- diamond (carbon), sulfur–nitrogen complex (S_{C}–N_{C}), charge 0, spin 1/2, about Cs symmetry, nucleus: C with 4 C at 1.51 to 1.55 Å, 3.95 Å from the atom with the most spin: hybrid DFT (HSE06) (remark: this charge is never the stable one) ¹³C Fermi contact term a 36.3 MHz, axial component b of the carbon-13 hyperfine tensor (A∥ = a + 2b) 1.16 MHz, net unpaired spin inside the atomic Voronoi polyhedron 0.014 electrons, integrated s spin density inside the atomic PAW sphere 0.005 electrons, p contribution to the site's PAW-sphere spin magnetisation 0.007 electrons